compound; space group; case; expt.; theory; remark; result
orthorhombic SrSc₂HfO₆; Pmc2₁; -; -; HSE06; -; calculated Eg (direct) 5.806 eV
monoclinic Ti₂NbN₃; C2/m; under +1.2% shear between [010] and [100]; -; LDA; -; calculated VBM–CBM gap 0.0 eV
orthorhombic WMo₂VTe₈; Pmm2; -; -; PET-OMat-S (machine-learned potential); doubtful: it includes the strain energy of another functional's geometry; formation energy -0.2 eV atom⁻¹
tetragonal ordered CdTe₀.₂₅Se₀.₅S₀.₂₅; P-42m; -; -; r²SCAN; -; volume 29 Å³/atom
GaAlAsSb; R3m; +2% biaxial strain in the (0001) plane; -; GW (G₀W₀@PBE); -; calculated Eg (direct) 0.769 eV
L10 FeNi; P4/mmm; ε_[110] = -3%, uniaxial; -; r²SCAN; -; calculated VBM–CBM gap 0.0 eV
monoclinic K₂BiSbTe₄; C2/m; in the Tl₂BiSbTe₄ lattice; -; PBEsol; -; "average distance from each atom to its closest neighbor 3.128 Å; average distance from the K site to its 6 nearest neighbors 3.361 Å"
tetragonal La₂CoO₄; I4/mmm; in the Nd₂CoO₄ lattice; -; PBE; -; calculated VBM–CBM gap 0.0 eV
tetragonal FeCo₂IrAl₈; P4/mmm; P = 4 GPa; -; PBE; -; volume 15 Å³/atom
rhombohedral Cu₄SbCo₃O₈; R-3m; -; -; PBE+U; -; net magnetization 0.2 μB/atom
tetragonal ordered Ga₀.₂Sc₀.₈N; I4/m; in the InSc₄N₅ lattice; -; PBEsol; -; calculated Eg (direct) 1.360 eV
monoclinic HfSiN₂O; Cc; -; -; PBEsol; doubtful; mh* (harmonic average over directions) 1.880 mₑ
rhombohedral ordered AlP₀.₂₅As₀.₇₅; R3m; +3% equibiaxial strain in (0001); -; GFN1-xTB (tight binding); -; volume 22 Å³/atom
Ga6PN5; P31m; -; -; PET-OMAD-S (machine-learned potential); -; volume 13 Å³/atom
D022 tantalum trialuminide; I4/mmm; -; -; PBEsol; -; "(ρλ)_ab 55.58 10⁻¹⁶ Ω m²; product of resistivity and electron mean free path along the c direction 41.08 10⁻¹⁶ Ω m²"
ilmenite-type lithium tantalate; R-3; -; -; PBE; -; electron effective mass 2.94 mₑ
W2Nb2GeSi7; Pm; -; -; PBE; -; density of electronic states g(E) within roughly 0.4 eV on either side of the Fermi level 0.270 states/eV per atom
HfSTe; -; freestanding sheet, strained -0.5% along both in-plane axes; -; MACE-MPA-0 (machine-learned potential); -; "total energy per atom referenced to zero strain 0.411 meV/atom; average in-plane stress (tensile positive) -0.313 N/m"
BaSc2SnO6; R32; -; -; rigid-ion Morse (force field); without LO-TO splitting; maximum zone-center phonon frequency (no LO-TO splitting) 847 cm⁻¹
FePO4; Cmcm; -1% biaxial strain in the (001) plane; -; PBE; -; net magnetization 0.8 μB/atom
rhombohedral SbFeO₃; R3m; ε_[0001] = -0.75%, uniaxial; -; r²SCAN; -; "mh* (harmonic average over directions) 1.429 mₑ; largest local magnetic moment (spin contribution) 3.971 μ_B; total energy per atom referenced to zero strain 0.369 meV/atom; uniaxial stress (tension positive) -0.899 GPa"
CuAlTe2; P3m1; at 2 GPa; -; MACE-MPA-0 (machine-learned potential); -; lowest optical phonon frequency at Γ (imaginary shown as negative) 37.25 cm⁻¹
rhombohedral bismuth phosphide; R3m; -; -; r²SCAN; -; calculated Eg (direct) 0.466 eV
SnZrS₂Se₂; -; freestanding sheet; -; WC; -; workfunction 6.1 eV
trigonal CoPt₂Ni; P3m1; -; -; r²SCAN; -; formation energy 0.0 eV atom⁻¹
rhombohedral ordered PbS₀.₅Se₀.₅; R-3m; +1.5% equibiaxial strain in (0001); -; PBEsol; -; volume 27 Å³/atom
HfSnS₂Se₂; -; freestanding sheet, uniaxial strain of +1.5% parallel to the shortest primitive vector; -; r²SCAN; doubtful; ionization potential 6.4 eV
rock-salt HgS; Fm-3m; on the lattice of CdS; unstrained HgS (phase not stated): bulk modulus 68.6 GPa; CHGNet 0.3.0 (machine-learned potential); -; bulk modulus B 92 GPa
β-quartz silicon dioxide; -; -; shear modulus 41.5 GPa (high quartz, high-temperature phase), Young's modulus 99.1 GPa (beta quartz), Poisson's ratio 0.194 (high quartz, high-temperature phase), longitudinal speed of sound 6.964 km/s (β-quartz, single crystal, 1000 K, Hill average from single-crystal constants, resonance); PBE; -; "Hill shear modulus 29.62 GPa; Hill-averaged Young's modulus 82.79 GPa; energy difference ΔE with respect to the P3121 phase 2.22 meV/atom; Hill-averaged Poisson ratio 0.398; polycrystalline P-wave velocity 8.577 km/s"
tetragonal Na₂BaNBr; P4/mmm; -; -; PBEsol; -; volume 25 Å³/atom
trigonal Mn₂Sb₂Te₅; P-3m1; FM; -; rev-vdW-DF2; -; "a 4.188 Å; length of lattice vector c 16.96 Å; crystal density 6.391 g/cc; average distance from each atom to its closest neighbor 2.928 Å"
rhombohedral Ag₂FeNi₃O₈; R-3m; -; -; MACE-MPA-0 (machine-learned potential); -; C44 26.66 GPa